DFT results

The (010) surface plane of lautite (CuAsS) (7.5 Å thick) was studied in DFT (PBEsol), where its work function equals 5.06 eV. Within r2SCAN+D3(BJ), As substituting for S (next to 2 Sn and 1 Ta) in TaSnS2Se2 [Pm] (1 in 8) (remark: doubtful: it includes the strain energy of another functional's geometry) is found to have a substitution energy of 1.53 eV. Within PET-MAD-S 1.6+D3(BJ) (machine-learned potential), beta-NaS(11-20) surface (11.1 Å thick) is found to have a surface energy of 0.63 J/m2. Within WC, a neutral Al vacancy in MgScAlO4 [R3m] (28-atom cell) is found to have a net spin moment of the cell of 3 μB and a largest spin moment on one atom of 0.419 μB. Within DFT (PBE), NbMoAs2 [P21/m] is found to have a density of states within about 0.2 eV of the Fermi level of 0.582 states/eV per atom. The (110) surface of Hf [Fm-3m] (9.4 Å film) was studied in optB86b-vdW, where its density of states within about 0.2 eV of the Fermi level equals 1.313 states/eV per atom. tetragonal SnTiSr2O6(100) surface [I4/m] (11.2 Å thick) was studied in SevenNet-0+D3(BJ) (machine-learned potential), where its surface energy equals 1.31 J/m2. The (001) surface of HfGe2 [Cmcm] (7.5 Å film) was studied in DFT (PBEsol), where its work function equals 4.23 eV. orthorhombic Pb2Na2K2PN3 [Fmm2] was studied in DFT (PBE), where its volume equals 24.0 Å³/atom. Within PBE+D3(BJ), a sheet of TaMoSe2S2 [Cm] (2 layers) is found to have a density of states within about 0.2 eV of the Fermi level of 0.527 states/eV per atom. rhombohedral ZnCdO2(11-20) surface [R3m] (6.7 Å thick) was studied in SevenNet-0 (machine-learned potential), where its surface energy equals 0.60 J/m2. Within DFT (PBE), rhombohedral AlTlZnO4 [R3m] is found to have a volume of 12.2 Å³/atom.